{"compound": "intermetallic Ta₂Nb₅W", "space_group": "I4/mmm", "method": "r²SCAN", "real part of the relative permittivity at 633 nm": -0.73, "ε2 at 633 nm": 18}
{"compound": "Lu5Ge3C", "space_group": "P63/mcm", "method": "r²SCAN", "real part of the relative permittivity at 633 nm": 6.2, "ε2 at 633 nm": 12}
{"compound": "scandium zinc aluminum silicide Sc₃ZnAl₃Si₂", "space_group": "P6̄2m", "method": "r²SCAN", "real part of the relative permittivity at 633 nm": 7.5, "ε2 at 633 nm": 23}
{"compound": "WCoP", "space_group": "Pnma", "method": "r²SCAN", "real part of the relative permittivity at 633 nm": 10, "ε2 at 633 nm": 29}
{"compound": "gadolinium indium germanide Gd₂InGe₂", "space_group": "P4/mbm", "method": "r²SCAN", "real part of the relative permittivity at 633 nm": 6.1, "ε2 at 633 nm": 19}
{"compound": "BaCa", "space_group": "Pmma", "method": "r²SCAN", "real part of the relative permittivity at 633 nm": -3.4, "ε2 at 633 nm": 11}
{"compound": "scandium cobalt antimonide ScCo₂Sb", "space_group": "Fm3̄m", "method": "r²SCAN", "real part of the relative permittivity at 633 nm": 28, "ε2 at 633 nm": 21}
{"compound": "intermetallic Sr₃Cu₄Zn₄", "space_group": "Immm", "method": "r²SCAN", "real part of the relative permittivity at 633 nm": -13, "ε2 at 633 nm": 10}
{"compound": "intermetallic La₂MgZn₃", "space_group": "P3̄m1", "method": "r²SCAN", "real part of the relative permittivity at 633 nm": -9.9, "ε2 at 633 nm": 22}
{"compound": "La3Mg", "space_group": "Pm-3m", "method": "r²SCAN", "real part of the relative permittivity at 633 nm": -18, "ε2 at 633 nm": 22}
{"compound": "zirconium tungsten boride Zr₉W₄B", "space_group": "P6₃/mmc", "method": "r²SCAN", "real part of the relative permittivity at 633 nm": 0.81, "ε2 at 633 nm": 28}
{"compound": "intermetallic NbNiZn₂", "space_group": "P4/mmm", "method": "r²SCAN", "real part of the relative permittivity at 633 nm": 2.3, "ε2 at 633 nm": 12}
{"compound": "intermetallic Sc₃Ag₃Au₂", "space_group": "P6̄2m", "method": "r²SCAN", "real part of the relative permittivity at 633 nm": -7.0, "ε2 at 633 nm": 17}
{"compound": "lanthanum scandium nickel phosphide LaScNi₂P₂", "space_group": "P3̄m1", "method": "r²SCAN", "real part of the relative permittivity at 633 nm": 3.6, "ε2 at 633 nm": 13}
{"compound": "YPS", "space_group": "Pnma", "method": "r²SCAN", "real part of the relative permittivity at 633 nm": 14, "ε2 at 633 nm": 4.4}
{"compound": "calcium ruthenium germanide CaRu₂Ge₂", "space_group": "I4/mmm", "method": "r²SCAN", "real part of the relative permittivity at 633 nm": 4.1, "ε2 at 633 nm": 15}
{"compound": "intermetallic Hf₄In₅Al", "space_group": "P4/m", "method": "r²SCAN", "real part of the relative permittivity at 633 nm": 5.2, "ε2 at 633 nm": 22}
{"compound": "yttrium palladium phosphide Y₂Pd₆P₃", "space_group": "P6̄2m", "method": "r²SCAN", "real part of the relative permittivity at 633 nm": -0.49, "ε2 at 633 nm": 18}
{"compound": "intermetallic Rh₇Ir₅", "space_group": "Cmmm", "method": "r²SCAN", "real part of the relative permittivity at 633 nm": -34, "ε2 at 633 nm": 38}
{"compound": "intermetallic ZrTiNi₂", "space_group": "Amm2", "method": "r²SCAN", "real part of the relative permittivity at 633 nm": 2.0, "ε2 at 633 nm": 22}
{"compound": "Ti2GeN", "space_group": "P63/mmc", "method": "r²SCAN", "real part of the relative permittivity at 633 nm": 1.4, "ε2 at 633 nm": 20}
{"compound": "intermetallic Ca₂Pt₂In", "space_group": "Immm", "method": "r²SCAN", "real part of the relative permittivity at 633 nm": -0.84, "ε2 at 633 nm": 12}
{"compound": "intermetallic SrRhPdGa₂", "space_group": "I4̄m2", "method": "r²SCAN", "real part of the relative permittivity at 633 nm": -8.9, "ε2 at 633 nm": 20}
{"compound": "intermetallic Ta₈Nb₂Au", "space_group": "C2/m", "method": "r²SCAN", "real part of the relative permittivity at 633 nm": -8.4, "ε2 at 633 nm": 20}
{"compound": "intermetallic Pd₄Au₄Zn", "space_group": "I4/mmm", "method": "r²SCAN", "real part of the relative permittivity at 633 nm": -7.7, "ε2 at 633 nm": 16}
{"compound": "Zr4PdCu3", "space_group": "Cm", "method": "r²SCAN", "real part of the relative permittivity at 633 nm": -7.2, "ε2 at 633 nm": 20}
{"compound": "lanthanum selenide La₃Se₄", "space_group": "I4̄3d", "method": "r2SCAN+rVV10", "real part of the relative permittivity at 633 nm": 6.1, "ε2 at 633 nm": 1.7}
{"compound": "Y4AuAl3", "space_group": "P4/mmm", "method": "r²SCAN", "real part of the relative permittivity at 633 nm": -3.2, "ε2 at 633 nm": 26}
{"compound": "intermetallic YScPd", "space_group": "Pnma", "method": "r²SCAN", "real part of the relative permittivity at 633 nm": -2.6, "ε2 at 633 nm": 15}
{"compound": "intermetallic NiRhCuSn", "space_group": "F4̄3m", "method": "r²SCAN", "real part of the relative permittivity at 633 nm": -1.0, "ε2 at 633 nm": 13}
{"compound": "intermetallic YAu₄ZnAl₂", "space_group": "R3̄m", "method": "r²SCAN", "real part of the relative permittivity at 633 nm": -9.8, "ε2 at 633 nm": 14}
{"compound": "Ba2Pt4ZnSn3", "space_group": "P-4m2", "method": "r²SCAN", "real part of the relative permittivity at 633 nm": -5.7, "ε2 at 633 nm": 15}